First-principles data

[PET-MAD-S 1.6 (machine-learned potential)] Y2Sc5N7 (C2/m): bulk modulus = 172 GPa
[PET-OMat-S (machine-learned potential)] RbCdSbBr₃Cl₃ (P1): bulk modulus = 11 GPa
[PET-OMat-S (machine-learned potential)] intermetallic Ti₂TaMoCo₁₂ (Fmm2): bulk modulus = 203 GPa
[DFT (PBEsol)] Pt₄Cu₅Ge (platinum copper germanide) (P1̄): bulk modulus = 212 GPa